Calculated properties

Compound & Space group & Method & Lowest ω_opt(Γ) (< 0 if imaginary) [cm-1] & ε_∞ (isotropic average) & Zero-frequency electronic refractive index (directional average) & Linear birefringence (e-ray index minus o-ray index) \\
\hline
Fr1 Ga1 O2 & I-42d, #122 & r²SCAN & 54.03 & 3.522 & 1.877 & -0.010 \\